compound & space group & system & method & density of states N(E) averaged over approximately E_F ± 0.4 eV [states/eV per atom] \\
\hline
V2S & P4/nmm, tetragonal & neutral missing sulfur atom, 24-atom host supercell & r²SCAN+D3(BJ) & 0.714 \\